crystal & space group & case & functional & remark & isotropic ⁸⁹Y hyperfine coupling a [MHz] & axial ⁸⁹Y hyperfine coupling b (A∥ = a + 2b) [MHz] \\
\hline
cubic yttria & - & complex formed by N at the O position and interstitial H (N_O–H_i), charge +1, spin 1/2, about C1 symmetry, nucleus: Y with 5 O at 2.19 to 2.34 Å, 1 N at 2.40 Å and 1 H at 2.66 Å, 2.4 Å from the atom with the most spin & r2SCAN on HSE06 geometries & this charge is never the stable one; the isotropic part lacks core polarization & 5.08 & -0.84 \\
alpha-aluminum oxide & - & complex formed by Y at the Al position and Zn at the Al position (Y_Al–Zn_Al), charge 0, spin 1/2, about C1 symmetry, nucleus: Y with 8 O at 2.07 to 3.04 Å, part of the defect, 4.19 Å from the atom with the most spin & PBEsol on HSE06 geometries & the isotropic part lacks core polarization & -5.00 & -3.43 \\
HfO2 & Pca21 & Y on Hf's site next to interstitial H, charge +1, spin 1/2, about C1 symmetry, nucleus: Y with 8 O at 2.14 to 3.06 Å and 1 H at 2.75 Å, part of the defect, 2.39 Å from the atom with the most spin & PBEsol on HSE06 geometries & the electron may be partly the host's own; the isotropic part lacks core polarization & 0.97 & -0.53 \\